formula; symmetry; case; theory; result
Ca2(Se2O5)(SeO3); P-1; F on O's site, site 2i at 0.25 0.07 0.96, in the growth that favours it most; r²SCAN with HSE06 band edges; "charge-state +1 formation energy (E_F at the VB maximum) -1.05 eV; charge-state 0 formation energy (E_F at the VB maximum) 1.52 eV; charge-state -1 formation energy (E_F at the VB maximum) 4.36 eV"
1T-HfS2; P-3m1; P(S), in the growth that favours it most; r²SCAN+rVV10 with HSE06 band edges; "charge-state +3 formation energy (E_F at the VB maximum) 0.40 eV; charge-state +2 formation energy (E_F at the VB maximum) 1.48 eV; charge-state 0 formation energy (E_F at the VB maximum) 1.95 eV; charge-state -1 formation energy (E_F at the VB maximum) 2.58 eV"